Simulation summary

La₄Rh₂Cu₃Au (space group Cm), biaxially strained by +1% in the (001) plane
functional: PBEsol
mean atomic volume: 22 Å3/atom

Rb₂ZnH₄ (space group I4/mmm)
functional: PBEsol+SOC
theoretical smallest direct gap: 2.074 eV

Al₇P₄Sb₃ (space group R3)
functional: PET-OMat-S (machine-learned potential)
mean atomic volume: 24 Å3/atom

BaAu2O2 (space group I41/amd)
functional: WC
formation energy from the elements: -1.2 eV atom⁻¹